Calculated properties

Crystal & Symmetry & System & Theory & Result \\
\hline
TaPt$_{5}$ & C2/m, #12 & +3% biaxial strain in the (001) plane & MACE-MPA-0 (machine-learned potential) & elastic strain energy 28.86 meV per atom; half-trace of the in-plane stress tensor (compression negative) 9.305 GPa \\
YSc$_{2}$In$_{2}$N$_{5}$ & Cm, #8 & +3% biaxial strain in the (001) plane & r²SCAN & elastic strain energy 23.04 meV per atom; half-trace of the in-plane stress tensor (compression negative) 9.084 GPa \\
Sn$_{2}$PbSi & I$\bar{4}$2d, #122 & -2% uniaxial strain along [110] & MACE-MPA-0 (machine-learned potential) & elastic strain energy 0.922 meV per atom; uniaxial stress (tension positive) -0.450 GPa \\
BaFe2C2 & I4/mmm & +3% biaxial strain in the (001) plane & MACE-MPA-0 (machine-learned potential) & elastic strain energy 24.51 meV per atom; half-trace of the in-plane stress tensor (compression negative) 9.187 GPa \\
GeAsSe & Pnna & +0.75% uniaxial strain along [010] & r2SCAN+D3(BJ) & elastic strain energy 0.237 meV per atom; uniaxial stress (tension positive) 0.393 GPa \\
8H-silicon carbide & P6$_{3}$mc, #186 & -1.5% uniaxial strain along [0001] & PET-MAD-S 1.6 (machine-learned potential) & elastic strain energy 3.757 meV per atom; uniaxial stress (tension positive) -7.712 GPa \\
V$_{3}$C$_{2}$N & Immm, #71 & +1% biaxial strain in the (001) plane & MACE-MPA-0 (machine-learned potential) & elastic strain energy 3.241 meV per atom; half-trace of the in-plane stress tensor (compression negative) 5.719 GPa \\
ordered In$_{0.4}$Ga$_{0.6}$As$_{0.4}$Sb$_{0.6}$ & R3m, #160 & +1% biaxial strain in the (10-10) plane & r2SCAN+rVV10 & elastic strain energy 1.744 meV per atom; half-trace of the in-plane stress tensor (compression negative) 1.038 GPa \\
Li$_{3}$NbS$_{3}$Te & R3m, #160 & +2% biaxial strain in the (0001) plane & PBEsol & elastic strain energy 1.078 meV per atom; half-trace of the in-plane stress tensor (compression negative) 0.303 GPa \\
Ba2In2O5 & Ima2 & +1.2% uniaxial strain along [100] & r²SCAN & elastic strain energy 0.680 meV per atom; uniaxial stress (tension positive) 1.069 GPa \\
ordered Sn$_{0.5}$Ge$_{0.5}$S$_{0.5}$Te$_{0.5}$ & Pm, #6 & +1% biaxial strain in the (100) plane, other dimensions held & rev-vdW-DF2 & elastic strain energy 1.528 meV per atom; half-trace of the in-plane stress tensor (compression negative) 0.808 GPa \\
InAl$_{3}$Ga$_{3}$P$_{4}$Sb$_{3}$ & Cm, #8 & +3% biaxial strain in the (001) plane & PBEsol & elastic strain energy 15.28 meV per atom; half-trace of the in-plane stress tensor (compression negative) 3.261 GPa \\